HISS predicts that Se on the O site (Se(O)) in indium gallium zinc oxide (No. 10) (ordered cation arrangement, O site bonded to 1 Ga and 3 In at 2.15 Å on average, net magnetization 0 μB (q = +4), 1 μB (q = +3)) (remark: it has rearranged away from the named sites; one charge is never the lowest (negative U); an unsure charge correction; from an extrapolated curve; such values missed their lab check) has a lattice relaxation energy in charge state +3, starting from the relaxed structure of charge state +4 of 1.74 eV and a Huang–Rhys factor on the q = +3 potential energy surface, starting from the q = +4 structure of 68.

HSE06 predicts that Cr on Si's site in α-quartz SiO2 (P3221) (net spin 1 μB at charge +1 and 2 μB at charge 0) (remark: such values missed their lab check) has a lattice relaxation energy in charge state +1, starting from the relaxed structure of charge state 0 of 1.10 eV, a Huang–Rhys factor on the q = +1 potential energy surface, starting from the q = 0 structure of 16, an effective mode energy in charge state +1, one-dimensional +1/0 configuration coordinate of 56 meV, a lattice relaxation energy in charge state 0, starting from the relaxed structure of charge state +1 of 1.17 eV, a Huang–Rhys factor on the q = 0 potential energy surface, starting from the q = +1 structure of 17 and an effective mode energy in charge state 0, one-dimensional +1/0 configuration coordinate of 57 meV.